Simulation summary

Formula & Space group & System & Theory & Result \\
\hline
CdZnSn2O6 & R3 & +4.5% shear strain between [11-20] and [0001] & PBE0@PBE & calculated E$_g$^dir 3.451 eV \\
In$_6$Se$_5$S & Cm & - & HSE06@PBE & calculated VBM–CBM gap 0.97 eV \\